Computed values

At the PET-MAD level, the LaAgSi (11-21) surface (P-62m) shows a transition-state energy for NH3 dissociation (MLIP energies and geometries) of -0.30 eV, an adsorption energy of intact NH3 from a machine-learned potential, with geometries optimized by the same potential of -0.87 eV and a co-adsorption energy of neighbouring NH3 fragments from a machine-learning interatomic potential at its own optimised geometries of -1.71 eV. According to PET-MAD, the (100) surface of Sr4Zn2SiSb3 (Cm) has a transition-state energy for NH3 dissociation (MLIP energies and geometries) of 0.35 eV, an adsorption energy of intact NH3 from a machine-learned potential, with geometries optimized by the same potential of -0.71 eV and a co-adsorption energy of neighbouring NH3 fragments from a machine-learning interatomic potential at its own optimised geometries of -0.89 eV. At the PET-MAD level, the BaAlGe (10-11) surface (P-6m2) shows a transition-state energy for NH3 dissociation (MLIP energies and geometries) of 0.27 eV, an adsorption energy of intact NH3 from a machine-learned potential, with geometries optimized by the same potential of -0.69 eV and a co-adsorption energy of neighbouring NH3 fragments from a machine-learning interatomic potential at its own optimised geometries of -0.52 eV. At the PET-MAD level, the TiNiP (210) surface (Pnma) shows a transition-state energy for NH3 dissociation (MLIP energies and geometries) of -0.12 eV, an adsorption energy of intact NH3 from a machine-learned potential, with geometries optimized by the same potential of -1.26 eV and a co-adsorption energy of neighbouring NH3 fragments from a machine-learning interatomic potential at its own optimised geometries of -1.42 eV. According to PET-MAD, the NaSrMgAg (001) surface (P4/nmm) has a transition-state energy for NH3 dissociation (MLIP energies and geometries) of 0.33 eV, an adsorption energy of intact NH3 from a machine-learned potential, with geometries optimized by the same potential of -0.63 eV and a co-adsorption energy of neighbouring NH3 fragments from a machine-learning interatomic potential at its own optimised geometries of -1.19 eV. At the PET-MAD level, the ThZrAs (001) surface (I4/mmm) shows a transition-state energy for NH3 dissociation (MLIP energies and geometries) of 0.00 eV, an adsorption energy of intact NH3 from a machine-learned potential, with geometries optimized by the same potential of -0.75 eV and a co-adsorption energy of neighbouring NH3 fragments from a machine-learning interatomic potential at its own optimised geometries of -2.36 eV. According to PET-MAD, the BaLa3Al4Ge2 (001) surface (Amm2) has a transition-state energy for NH3 dissociation (MLIP energies and geometries) of -0.11 eV, an adsorption energy of intact NH3 from a machine-learned potential, with geometries optimized by the same potential of -0.86 eV and a co-adsorption energy of neighbouring NH3 fragments from a machine-learning interatomic potential at its own optimised geometries of -1.51 eV. According to PET-MAD, the (001) surface of CaCoSi (P4/nmm) has a transition-state energy for NH3 dissociation (MLIP energies and geometries) of 0.11 eV, an adsorption energy of intact NH3 from a machine-learned potential, with geometries optimized by the same potential of -0.63 eV and a co-adsorption energy of neighbouring NH3 fragments from a machine-learning interatomic potential at its own optimised geometries of -0.90 eV.